| crystal | system | method | remark | result |
|---|---|---|---|---|
| gaseous MoH4⁺ | quartet, rearranged, cation of: molybdenum tetrahydride | ωB97X-D3(BJ) | - | zero-point energy 0.730 eV; lowest harmonic wavenumber 188 cm-1; highest harmonic wavenumber 3648 cm-1 |
| gaseous CHFBrI⁻ | doublet, in loosely held pieces, anion of: bromofluoroiodomethane | ωB97X-D3(BJ) | - | zero-point energy 0.472 eV; lowest harmonic wavenumber 30 cm-1; highest harmonic wavenumber 3039 cm-1 |
| gaseous TeO2Cl2 | name: dichlorodioxotellurium | ωB97X-D3(BJ) | - | zero-point energy 0.227 eV; lowest harmonic wavenumber 134 cm-1; highest harmonic wavenumber 945 cm-1 |
| gaseous AlMe(OiPr) | name: isopropoxo(methyl)aluminium | ωB97X-D3(BJ) | - | zero-point energy 3.649 eV |
| gaseous GeH3Me | name: methylgermane | ωB97X-D3(BJ) | - | zero-point energy 1.635 eV; lowest harmonic wavenumber 169 cm-1; highest harmonic wavenumber 3163 cm-1 |
| gaseous Hf(NMe2)2(OH)⁺ | singlet, cation of: bis(dimethylamido)(hydroxo)hafnium | ωB97X-D3(BJ) | - | zero-point energy 4.847 eV |
| gaseous Ni(EtCp)F⁻ | doublet, anion of: (ethylcyclopentadienyl)fluoronickel | ωB97X-D3(BJ) | - | zero-point energy 3.813 eV |
| gaseous RhO2 | name: rhodium dioxide | ωB97X-D3(BJ) | - | zero-point energy 0.120 eV |
| gaseous AlH3(NCMe)⁻ | doublet, anion of: (acetonitrile)trihydridoaluminium | ωB97X-D3(BJ) | - | zero-point energy 1.760 eV |
| gaseous BF3(SMe2)⁺ | doublet, in loosely held pieces, cation of: (dimethyl sulfide)trifluoroboron | ωB97X-D3(BJ) | - | zero-point energy 2.403 eV |
| gaseous MoCpH | name: (cyclopentadienyl)hydridomolybdenum | ωB97X-D3(BJ) | a ground state's spin is unsure | zero-point energy 2.412 eV |
| gaseous Ga(vinyl) | name: vinylgallium | ωB97X-D3(BJ) | - | zero-point energy 1.105 eV; lowest harmonic wavenumber 155 cm-1; highest harmonic wavenumber 3166 cm-1 |
| gaseous Ge(SiH3)⁺ | singlet, cation of: (silyl)germanium | ωB97X-D3(BJ) | - | zero-point energy 0.647 eV; lowest harmonic wavenumber 308 cm-1; highest harmonic wavenumber 2284 cm-1 |
| gaseous GeH3Br | name: bromogermane | ωB97X-D3(BJ) | - | zero-point energy 0.669 eV; lowest harmonic wavenumber 321 cm-1; highest harmonic wavenumber 2220 cm-1 |
| gaseous Zn(OAc)2⁺ | doublet, rearranged, cation of: bis(acetato)zinc | ωB97X-D3(BJ) | - | zero-point energy 2.754 eV |
| gaseous LiBr⁻ | doublet, anion of: lithium bromide | ωB97X-D3(BJ) | - | zero-point energy 0.028 eV; harmonic wavenumber 445 cm-1 |
| gaseous WF3(NH2)⁺ | doublet, cation of: amidotrifluorotungsten | ωB97X-D3(BJ) | - | zero-point energy 0.888 eV; lowest harmonic wavenumber 68 cm-1; highest harmonic wavenumber 3562 cm-1 |
| gaseous Nb(OEt)⁻ | quartet, anion of: ethoxoniobium | ωB97X-D3(BJ) | - | zero-point energy 1.882 eV |
| gaseous iPr-amd⁻ | singlet, anion of: the neutral radical of the N,N'-diisopropylacetamidinato ligand | ωB97X-D3(BJ) | - | zero-point energy 6.564 eV |
| gaseous iPr | name: isopropyl radical | ωB97X-D3(BJ) | - | zero-point energy 2.409 eV |
| gaseous Zn(allyl)⁺ | singlet, cation of: (allyl)zinc | ωB97X-D3(BJ) | - | zero-point energy 1.914 eV |
| gaseous Si2Me6 | name: hexamethyldisilane | ωB97X-D3(BJ) | - | zero-point energy 6.084 eV |
| gaseous Mo(CO)5(PMe3)⁺ | doublet, cation of: pentacarbonyl(trimethylphosphine)molybdenum | ωB97X-D3(BJ) | - | zero-point energy 4.264 eV |
| gaseous InH2(OMe)⁺ | doublet, cation of: dihydrido(methoxo)indium | ωB97X-D3(BJ) | - | zero-point energy 1.388 eV; lowest harmonic wavenumber 66 cm-1; highest harmonic wavenumber 3155 cm-1 |